[r2SCAN+rVV10] amorphous SiO2 terminated with free OH groups at 1.4 per nm², etch step (*O)Si(OH)3 + H2O(g) → *OH + Si(OH)4(g) (H2O breaking the last Si-O back bond; once the site has reacted with 2 H2O), at the silicon atom originally bound to oxygen at 1.62, 1.63, 1.63 and 1.64 Å, with the 1.64 Å bond being cleaved, 1.45 nm² slab model (remark: one patch of a glass that a learned potential made; one site of one small amorphous model; the surface is metastable, as it has a lower form): E_HOMO of the reacted slab (E_vac = 0, any gas product removed) = -7.73 eV, lowest unoccupied energy level of the slab relative to vacuum after the reaction step and removal of any gaseous product = -1.81 eV, change in outward dipole moment per cell after the reaction step and removal of any gaseous product, relative to the surface before the step = 0.35 e Å